Q: What does r²SCAN give for Ba2NiPdH6 (#139) (no spin)?
A: The density is 5.80 g/cm³ and the atomization energy per atom is 3.19 eV atom⁻¹.

Q: What does r2SCAN+rVV10 give for In2MoS2 (#160)?
A: The density is 5.96 g/cm³, the energy relative to competing phases is 55 meV per atom, the atomization energy per atom is 4.03 eV atom⁻¹ and the electronic density of states at the Fermi level N(E_F) is 0.27 per eV per atom.